crystal & symmetry & case & functional & remark & result \\
\hline
tetragonal K2NiBr5 & I4mm, #107 & - & r²SCAN & - & lattice parameter along the a axis 7.510 Å; unit-cell edge length c 9.155 Å \\
InGaNAs & Pmm2 & neutral Ga interstitial, 32-atom cell, from the pure elements & r²SCAN & - & energy of formation 1.15 eV \\
tetragonal Fe4Pd5 (1 1 0) surface & I4/mmm, #139 & 11.3-Å-thick slab & optB88-vdW & doubtful: it includes the strain energy of another functional's geometry & γ_surf 2.28 J/m2 \\
monoclinic Cs4BiSbO5 & Cm, #8 & - & PBEsol & doubtful & directional harmonic mean hole mass ⟨1/mh*⟩⁻¹ 3.586 m_0 \\
orthorhombic Nb3Te2 & Fmmm, #69 & - & TM & - & density of states N(E) averaged over approximately EF ± 0.4 eV 0.567 states/eV per atom \\
monoclinic Y2ScGaN4 & C2/m, #12 & - & r²SCAN & - & cell volume per atom 12.6 A^3/atom \\
monoclinic K4NaLiP2 & C2/m, #12 & - & PET-OMat-S+D3(BJ) (machine-learned potential) & - & polycrystalline shear modulus in the Voigt-Reuss-Hill approximation 8.25 GPa; Young's modulus E in the Hill approximation 21.77 GPa; max. Γ phonon freq. (computed cell) 288.1 cm^-1; ν (Hill average) 0.320; longitudinal wave velocity of the polycrystalline aggregate 4.086 km s⁻¹; transverse acoustic velocity vT in polycrystalline form 2.104 km s⁻¹ \\
monoclinic HfSnPtSe6 & Cm, #8 & isolated sheet, layer count 2 & r²SCAN+D3(BJ) & - & computed E_gap 1.05 eV \\
monoclinic Hg4TeSO8 & P2, #3 & - & HSE06@PBE & - & computed E_gap 2.10 eV \\
rhombohedral Pt3PdSe8 & R-3m, #166 & - & r²SCAN+D3(BJ) & - & lattice parameter along the a axis 7.376 Å; unit-cell edge length c 17.09 Å; mass density 8.186 g/cc; nearest-neighbor distance averaged over all atoms 2.505 Å; mean spacing of neighbouring layers 5.698 Å \\
cubic VMnFeAl (1 1 0) surface & F-43m, #216 & 8.0-Å-thick slab & PET-OMat-S (machine-learned potential) & - & γ_surf 2.40 J/m2 \\
triclinic Hf2Pt3Se5Te5 & P1, #1 & - & mTASK & - & density of states N(E) averaged over approximately EF ± 0.4 eV 0.238 states/eV per atom \\
monoclinic Sr2GaSiN & P2_1/m, #11 & - & SOGGA11 & - & enthalpy of formation -0.50 eV/atom \\
chalcopyrite AgAlS2 & - & Cd atom occupying an Ag lattice site (Cd_Ag), site fraction 1/8 & PET-OMAD-S (machine-learned potential) & - & substitution energy E_sub -0.02 eV \\
Cs2AsBr5 & I4mm & neutral Br vacancy (site 2 of 2), 32-atom cell & evGW@r²SCAN & - & computed widest gap in the density of states around EF 4.033 eV; computed HOMO-LUMO gap 4.033 eV \\
tetragonal In2GaAlN4 & P-42m, #111 & neutral Ga vacancy defect (Vac_Ga), supercell size: 32 atoms & TPSS & - & total spin moment per cell 2.999 Bohr magnetons; largest local magnetic moment (spin contribution) 0.426 Bohr magnetons \\
rhombohedral Y3Sc4N7 & R-3m, #166 & neutral Y self-interstitial (Y_i), 42-atom supercell, referenced to the pure elements & r²SCAN & doubtful: a label or description may not fit the structure that was computed & energy of formation 6.21 eV \\
Fe5Co2Ni & I4/mmm & neutral Ni-on-Co antisite, 32-atom cell, from the pure elements & PBEsol & - & energy of formation 0.32 eV \\
tetragonal La2Ni2O5 & P4_2/m, #84 & - & r²SCAN & - & enthalpy of formation -2.53 eV/atom \\
trigonal Cd7ZnSe5Te3 & P3m1, #156 & neutral Cd vacancy defect (Vac_Cd) (site 6 of 7), 48-atom supercell, referenced to the pure elements & r²SCAN+D3(BJ) & doubtful: it includes the strain energy of another functional's geometry & energy of formation 2.75 eV \\
Nb4O5 & P42/nmc & Bi substituting for Nb, 1 in 16 & r²SCAN & - & substitution energy E_sub 5.03 eV \\
monoclinic CdHg2SeTe2 & Cm, #8 & neutral Cd self-interstitial (Cd_i), supercell size: 36 atoms & HSE06 & doubtful & total spin moment per cell 0.250 Bohr magnetons; largest local magnetic moment (spin contribution) 0.081 Bohr magnetons \\
rhombohedral Ba2CaBiO6 & R-3, #148 & - & r²SCAN & - & density of states N(E) averaged over approximately EF ± 0.4 eV 0.842 states/eV per atom \\
tetragonal Ir3RhAl4 (1 0 0) surface & I4/mmm, #139 & 6.3-Å-thick slab & PET-OMAD-S (machine-learned potential) & - & γ_surf 2.09 J/m2 \\